compound; space group; system; functional; ΔEf [eV/atom]
Ni5GeS2; I4/mmm; sheet, 1 layer; r²SCAN+rVV10; -0.4